Simulation summary

Formula & Symmetry & Case & Functional & Calculated band gap [eV] & experimental value \\
\hline
C12H11Cl3CoN6 & P-1 & at 1 GPa & rVV10 & 1.15 & - \\
ZrAuAl & Imma, orthorhombic & with the lattice vectors of ZrCuAl & AM05 & 0.00 & - \\
Ba$_2$CaTe$_3$ & P$\bar{3}$m1, trigonal & - & vdW-DF-cx & 1.78 & - \\
LaY$_5$Bi$_6$ & C2/m, monoclinic & - & r2SCAN & 0.00 & - \\
Cs2SiF6 & Fm-3m & +2% biaxial strain in the (111) plane & HSE06 & 8.97 & - \\
CoNi$_4$Cu$_2$ & C2/m, monoclinic & - & HSE12s & 0.00 & - \\
Rb$_2$AgLuF$_6$ & Fm$\bar{3}$m, cubic & - & DD-r²SCANH & 7.58 & - \\
MgHg2ZnTe4 & R3m & - & HSE06 & 0.80 & - \\
C$_4$N$_5$S$_3$ & P$\bar{1}$, triclinic & at p = 2 GPa & HSE12s & 0.00 & - \\
WMoNi$_2$ & P4/mmm, tetragonal & with the lattice vectors of WMoRu$_2$ & MS2 & 0.00 & - \\
MgHgGe$_2$P$_4$ & I$\bar{4}$, tetragonal & uniaxial [001] strain of +2.4% & HSE06 & 1.89 & - \\
YHf$_2$N$_3$ & I4/mmm, tetragonal & - & PBEsol & 0.00 & - \\
MgZnO$_2$ & Pna2$_1$, orthorhombic & - & r²SCAN+rVV10 & 2.66 & Mg0.5Zn0.5O (alloy): band gap = 4.5 eV (film) \\
A15 Mo3Pt & Pm-3n & at 10 GPa & PBEsol & 0.00 & Mo3Pt (A15, Pm-3n) at ambient pressure: band gap = 0 eV (a metal, no gap) \\
Nb7Cu & I4/mmm & - & HSE06 & 0.00 & - \\
Sc$_6$AsP$_4$Bi & C2/m, monoclinic & with the lattice vectors of Y$_6$AsP$_4$Bi & HSE06 & 0.00 & - \\
Ba$_2$PbBr$_3$I$_3$ & P$\bar{6}$, hexagonal & - & HSE06 & 3.86 & - \\
KNa4Cl5 & Immm & - & HISS+SOC & 6.97 & - \\
VCu & P4/mmm, tetragonal & - & M06-SX & 0.00 & - \\
BiSbS4 & P1 & - & B1WC & 1.71 & - \\
tungstenite (tungsten disulfide) & P6$_3$/mmc, hexagonal & +3.6% shear deformation between [1$\bar{1}$00] and [0001] & GFN1-xTB (tight binding) & 1.83 & unstrained WS2 (P63/mmc): band gap = 1.35 eV (indirect) \\
TiSnPtSe$_6$ & R3, rhombohedral & with the lattice vectors of TiSnPtS$_6$ & HSE06+D3(BJ) & 0.61 & - \\
Cu$_2$CaGeSe$_4$ & I$\bar{4}$2m, tetragonal & - & TPSSh & 1.47 & - \\
C$_{10}$H$_{10}$F$_4$N$_2$Pt & C2/m, monoclinic & - & evGW0@r²SCAN & 3.23 & - \\
LaZnGa & C2/m, monoclinic & - & HSE06 & 0.00 & - \\
CdZn2Te3 & P3m1 & - & GW (G0W0@PBE) & 1.67 & - \\
Pd7Sn3 & C2/m & +1% biaxial strain in the (001) plane & HSE03 & 0.00 & - \\
Ag$_2$HfSO$_6$ & Fm$\bar{3}$m, cubic & at p = 7.5 GPa & r²SCANh & 3.74 & - \\
3R β-CuCNS & - & - & HSE06 & 3.54 & optical gap = 3.6 eV (β, p-type, absorption edge at 345 nm, diffuse reflectance) \\
LaYAg$_3$Zn & Cm, monoclinic & +2% (100) biaxial strain & PBEsol & 0.00 & - \\
N$_2$Te$_3$O & Cc, monoclinic & - & HSEsol & 0.00 & - \\
Ca$_5$PdAu$_4$ & P4/mmm, tetragonal & - & LDA & 0.00 & - \\